Calculated properties

DFT-LDA predicts that MgZnPbSnS4 (space group P2/m) (remark: doubtful: it includes the strain energy of another functional's geometry) has an energy of mixing from Mg2PbSnS4 and Zn2PbSnS4 in the P2/m structure of 6.722 meV/atom.